Calculated properties

DFT (LDA) gives AgCu2Sn (space group No. 11) a near-Fermi-level density of states (DOS, window half-width ≈ 0.4 eV) of 0.242 states/eV per atom.
DFT-PBEsol predicts that YHg(110) surface (space group No. 221) (film thickness 13.0 Å) has a work function φ of 3.7 eV.
DFT-PBEsol predicts that an ultrathin sheet of ordered In0.5Al0.25Ga0.25Se has a VBM depth below vacuum of 5.4 eV.
DFT-PBE predicts that a substitutional S impurity at the P site (S(P)) (site 1 of 3) in Ga2Al2NP3 (space group No. 6) (16.7% S doping) has a unit-cell edge length a of 6.409 Å, a unit-cell parameter b of 3.757 Å, a length of lattice vector c of 6.443 Å, a mean dopant-site bond length (CN = 4) of 2.424 Å and a volume change per atom of 0.274 %.
DFT (LDA) predicts that Sn2Ge2CSi7 (space group No. 8) has a near-Fermi-level density of states (DOS, window half-width ≈ 0.4 eV) of 0.151 states/eV per atom.
DFT-r2SCAN gives Pt2Mo-type VNi2(001) surface (film thickness 11.3 Å) a work function φ of 4.9 eV.
DFT-PBEsol predicts that As substituting for Si (site 5 of 5) in Ge3Si5 (space group R3m) (20% As) has a unit-cell edge length a of 3.986 Å, a length of lattice vector c of 37.59 Å, a mean dopant-site bond length (CN = 4) of 2.435 Å and a volume change per atom of 2.876 %.
PBE+D3 gives the (010) surface of AgCuGeSe3 (space group Cm) (4.1 Å film) a VBM depth below vacuum of 4.8 eV.
DFT-PBEsol gives a neutral O monovacancy (V(O)) (3-fold site) in KCuNb2O6 (space group No. 155) (40-atom host supercell, chemical potentials taken from the elemental phases) (remark: doubtful: it includes the strain energy of another functional's geometry) a formation energy E_f of 4.6 eV.
DFT-PBE predicts that ordered Ge0.25Si0.75(100) surface (space group No. 12) (19.0 Å thick hydrogen-passivated film) has an electron affinity (EA) of 3.8 eV.
DFT (LDA) predicts that the (0001) surface of quartz (SiO2) (space group No. 154) (film thickness 7.3 Å) (remark: doubtful: it includes the strain energy of another functional's geometry) has a surface formation energy of 2.5 J/m^2. When SiO2 (quartz, P3121) is measured, the mean surface energy is 0.78 J/m² (powder).
DFT-PBEsol predicts that a substitutional Cd impurity at the Sb site (Cd(Sb)) in Ge2BiSbTe5 (space group No. 8) (on 1 of 4 sublattice sites) has a unit-cell edge length a of 13.41 Å, a unit-cell parameter b of 6.044 Å, a length of lattice vector c of 9.449 Å, a mean dopant-site bond length (CN = 6) of 3.010 Å and a volume change per atom of -0.636 %.
SevenNet-0 (machine-learned potential) gives ordered In0.5Al0.5P0.5Sb0.5(11-20) surface (space group No. 156) (film thickness 6.4 Å) a surface formation energy of 0.3 J/m^2.
DFT-PBEsol predicts that Ag3Pb3AuSb (space group Pmm2) has a unit-cell edge length a of 4.492 Å, a unit-cell parameter b of 9.209 Å and a length of lattice vector c of 4.566 Å.
revPBE gives a substitutional Se impurity at the S site (Se(S)) (site 2 of 5) in a sheet of ordered Hf0.4Zr0.6S2 (on 1 of 20 sublattice sites) an electron affinity (EA) of 5.0 eV.
DFT-PBEsol gives a substitutional Sr impurity at the La site (Sr(La)) (next to 3 Au and 4 Pt) in La2PtAu (space group No. 38) (12.5% Sr doping) a unit-cell edge length a of 4.674 Å, a unit-cell parameter b of 3.984 Å, a length of lattice vector c of 10.98 Å, a mean dopant-site bond length (CN = 7) of 3.202 Å and a volume change per atom of 0.634 %.
DFT-PBEsol predicts that Hf3As2 (space group No. 12) has a near-Fermi-level density of states (DOS, window half-width ≈ 0.4 eV) of 0.574 states/eV per atom.
DFT-PBEsol gives a neutral N monovacancy (V(N)) (next to 3 Al, 2 In and 1 Sc) in ordered Sc0.25In0.25Al0.5N (space group No. 10) (calculated in a cell of 32 atoms) a theoretical largest energy gap near the Fermi level of 1.315 eV and a theoretical electronic gap between occupied and empty levels of 0.000 eV.
DFT (LDA) predicts that ordered NaTa0.5Nb0.5S3 (space group No. 146) has an electron effective mass of 0.46 m0.
DFT-PBEsol predicts that a neutral N monovacancy (V(N)) (next to 3 Mo and 1 W) in TaW2MoN4 (space group No. 156) (calculated in a cell of 32 atoms) has an average outward relaxation of the first-neighbor shell around the defect of -0.103 Å and a largest displacement of a host atom of 0.134 Å.
DFT-r2SCAN predicts that the neutral Si self-interstitial (Si(i)) in ordered Ge0.125Si0.875 (space group No. 38) (32-atom supercell, Si-rich conditions) (remark: doubtful: it includes the strain energy of another functional's geometry) has a formation energy E_f of 4.2 eV.
SevenNet-l3i5+D3(BJ) (machine-learned potential) gives a substitutional F impurity at the Cl site (F(Cl)) (site 2 of 3) in Li6Cl5Br (space group No. 10) (on 1 of 10 sublattice sites) a substitution energy of -1.5 eV.
rev-vdW-DF2 gives a neutral Sc monovacancy (V(Sc)) (site 1 of 2) in ordered ScAuSn0.5Ge0.5 (space group No. 115) (24-atom host supercell, chemical potentials taken from the elemental phases) (remark: doubtful: it includes the strain energy of another functional's geometry) a formation energy E_f of 3.3 eV.
rev-vdW-DF2 gives Hf2CN (space group C2/m) (remark: doubtful: it includes the strain energy of another functional's geometry) an E_form of -1.7 eV atom⁻¹.